crystal & system & theory & remark & log10 of the per-second rate of H$_{2}$ relocation over the lowest barrier, 0 charge state, 100 °C & log10 of the per-second rate of H$_{2}$ relocation over the lowest barrier, 0 charge state, 250 °C & log10 of the per-second rate of H$_{2}$ relocation over the lowest barrier, 0 charge state, 400 °C \\
\hline
interstitial H$_{2}$ in low-density a-InGaZnO$_{4}$ (5.24 g/cm³) & averaged over sites lining the voids & r2SCAN + transition-state theory & a learned potential made the glass; not checked against measurements & -1.7 & 2.1 & 4.1 \\